Simulation summary

Q: What does LAK ΔSCF on r²SCAN geometries give for a Ga atom (with a share of the trapped electrons; neighbours O at 1.85, 1.94 and 2.00 Å; nearest metal Ga at 2.47 Å; 0.93 Å from the defect) at an O vacancy (charge 0; the missing O was bonded to 2 Ga and 1 Zn; nearest metals Ga at 0.9 Å, Ga at 2.0 Å, Zn at 2.2 Å, Zn at 2.9 Å and Ga at 3.2 Å) in amorphous In-Ga-Zn oxide (In:Ga:Zn = 2:3:1) (remark: not checked against measurements; a learned potential made the glass; includes a lasting rearrangement of the glass)?
A: The gallium 2p core-level binding energy minus its mean value in the film without defects is -0.08 eV.